DFT results

ZrTe2S6 (No. 12) / HSE06+D3(BJ) / computed max. energy gap near E_F: 1.466 eV / computed HOMO-LUMO gap: 1.466 eV